zinc-blende SiC, silicon-site manganese (Mn_{Si}), 3C polytype, charge -2, spin 5/2, about Td symmetry, nucleus: C with 3 Si at 1.82 Å and 1 Mn at 2.06 Å, 2.06 Å from the atom with the most spin, mean of 4 alike / DD-PBE0 on HSE06 geometries / isotropic HFCC for ¹³C: -6.66 MHz / ¹³C anisotropic hyperfine parameter b (A∥ = a + 2b): 1.11 MHz / spin-up minus spin-down electron count in the atom's Voronoi cell: 0.044 electrons